{"compound": "monoanion [Pt(C₂O₄)(OH)(H₂O)]⁻ in water solution", "system": "square planar, singlet, ligand bound by 2 carboxyl O; ligand, in any protonation state: oxalate", "method": "ωB97M-V/SMD//B3LYP-D4 with no outer waters", "intrinsic atomic orbital charge on Pt [e]": 0.87, "intrinsic atomic orbital charge on the oxalate ligand [e]": -1.45, "intrinsic atomic orbital charge on the hydroxide ligand [e]": -0.61, "intrinsic atomic orbital charge on the water ligand [e]": 0.20, "intrinsic atomic orbital charge on the most positive H [e]": 0.449}